Computed values

Crystal & Space group & Theory & Remark & Result \\
\hline
La3GaO6 & Cmc21 & py-sc-fermi, on r²SCAN's energies with HSE06's band edges & - & EF − E_VBM (T = 700 K) 1.36 eV; common logarithm of the number of mobile holes per cubic centimetre at 700 K 11.5 \\
CaAl2O4 & P21/m & py-sc-fermi, on r²SCAN's energies with HSE06's band edges & - & EF − E_VBM (T = 700 K) 1.74 eV; common logarithm of the number of mobile holes per cubic centimetre at 700 K 8.2 \\
Ca2SnO4 & Pbam & py-sc-fermi, on r²SCAN's energies with HSE06's band edges & - & EF − E_VBM (T = 700 K) 1.47 eV; common logarithm of the number of mobile holes per cubic centimetre at 700 K 10.7 \\
Zn2Al2S5 & P21 & py-sc-fermi, on r²SCAN's energies with HSE06's band edges & or more & EF − E_VBM (T = 700 K) 1.67 eV \\
Ba2ZnAs2 & Ibam & py-sc-fermi, on r²SCAN's energies with HSE06's band edges & for the dopant alone & EF − E_VBM (T = 700 K) 0.25 eV; common logarithm of the number of mobile holes per cubic centimetre at 700 K 19.0 \\
Y4Ga2O9 & P21/c & py-sc-fermi, on r²SCAN's energies with HSE06's band edges & - & EF − E_VBM (T = 700 K) 1.48 eV; common logarithm of the number of mobile holes per cubic centimetre at 700 K 10.1 \\